| formula | system | functional | remark | result |
|---|---|---|---|---|
| gaseous C2F4⁻ | doublet, anion of: tetrafluoroethylene | ωB97X-D3(BJ) | the ion is at best metastable | bond distance d(C–F) 1.389 Å; C–C distance 1.475 Å |
| gaseous 2-C4F6⁻ | doublet, anion of: hexafluoro-2-butyne | ωB97X-D3(BJ) | - | bond distance d(C–F) 1.367 Å; minimum C-C bond length 1.284 Å; d_max(C–C bond) 1.469 Å |